{"formula": "Bi2NiO4", "sg": "P4/ncc", "xc": "the study of doping limits (r²SCAN, against HSE06's band edges)", "p-type pinning level E_pin − E_VBM [eV]": -0.09, "depth of the n-type pinning level below the bottom of the conduction band [eV]": 0.40}
{"formula": "barium orthotitanate", "sg": "I4/mmm", "xc": "the study of doping limits (r²SCAN+rVV10, against HSE06's band edges)", "p-type pinning level E_pin − E_VBM [eV]": 0.73, "depth of the n-type pinning level below the bottom of the conduction band [eV]": -1.29}
{"formula": "antimony selenide", "sg": "P21/c", "xc": "the study of doping limits (r²SCAN+rVV10, against HSE06's band edges)", "p-type pinning level E_pin − E_VBM [eV]": 0.26, "depth of the n-type pinning level below the bottom of the conduction band [eV]": 0.11}
{"formula": "thallium(I) sulfide", "sg": "P31m", "xc": "the study of doping limits (r²SCAN+rVV10, against HSE06's band edges)", "p-type pinning level E_pin − E_VBM [eV]": -0.31}
{"formula": "Cs2Dy2SeS3", "sg": "R-3m", "xc": "the study of doping limits (r²SCAN+rVV10, against HSE06's band edges)", "p-type pinning level E_pin − E_VBM [eV]": -0.20, "depth of the n-type pinning level below the bottom of the conduction band [eV]": -0.80}
{"formula": "ZnIn10Al8SiP20", "sg": "P1", "xc": "the study of doping limits (r²SCAN+rVV10, against HSE06's band edges)", "p-type pinning level E_pin − E_VBM [eV]": 0.80, "depth of the n-type pinning level below the bottom of the conduction band [eV]": 0.77, "doping limit (lesser of n-type and p-type) [eV]": 0.77}
{"formula": "Na2ZnSiO4", "sg": "Pc", "xc": "the study of doping limits (r²SCAN, against HSE06's band edges)", "p-type pinning level E_pin − E_VBM [eV]": 1.28, "depth of the n-type pinning level below the bottom of the conduction band [eV]": 0.50}
{"formula": "BiZn6Al6Ir5O24", "sg": "P-3m1", "xc": "the study of doping limits (r²SCAN, against HSE06's band edges)", "p-type pinning level E_pin − E_VBM [eV]": -1.38, "depth of the n-type pinning level below the bottom of the conduction band [eV]": 4.22}
{"formula": "Zn4GeS6", "sg": "I-42d", "xc": "the study of doping limits (r²SCAN, against HSE06's band edges)", "p-type pinning level E_pin − E_VBM [eV]": 0.76, "depth of the n-type pinning level below the bottom of the conduction band [eV]": 0.66}
{"formula": "In7As5Te3", "sg": "R3m", "xc": "the study of doping limits (r²SCAN+rVV10, against HSE06's band edges)", "p-type pinning level E_pin − E_VBM [eV]": 0.86, "depth of the n-type pinning level below the bottom of the conduction band [eV]": -0.45}
{"formula": "TiNb3O6", "sg": "R-3", "xc": "the study of doping limits (r²SCAN, against HSE06's band edges)", "p-type pinning level E_pin − E_VBM [eV]": -0.13, "depth of the n-type pinning level below the bottom of the conduction band [eV]": -0.37}
{"formula": "In4S3", "sg": "Pnnm", "xc": "the study of doping limits (r²SCAN, against HSE06's band edges)", "p-type pinning level E_pin − E_VBM [eV]": 0.62, "depth of the n-type pinning level below the bottom of the conduction band [eV]": 0.02}
{"formula": "CsErO2", "sg": "P63/mmc", "xc": "the study of doping limits (r²SCAN, against HSE06's band edges)", "p-type pinning level E_pin − E_VBM [eV]": 0.36, "depth of the n-type pinning level below the bottom of the conduction band [eV]": 1.06}
{"formula": "TlGa3As4", "sg": "I-42m", "xc": "the study of doping limits (r²SCAN, against HSE06's band edges)", "p-type pinning level E_pin − E_VBM [eV]": -0.21, "depth of the n-type pinning level below the bottom of the conduction band [eV]": -0.70}
{"formula": "In7Ga5O18", "sg": "P-62m", "xc": "the study of doping limits (r²SCAN, against HSE06's band edges)", "p-type pinning level E_pin − E_VBM [eV]": 1.33, "depth of the n-type pinning level below the bottom of the conduction band [eV]": -1.69}
{"formula": "Li2MgSnSe4", "sg": "I-4", "xc": "the study of doping limits (r²SCAN+rVV10, against HSE06's band edges)", "p-type pinning level E_pin − E_VBM [eV]": 0.87, "depth of the n-type pinning level below the bottom of the conduction band [eV]": 0.80, "doping limit (lesser of n-type and p-type) [eV]": 0.80}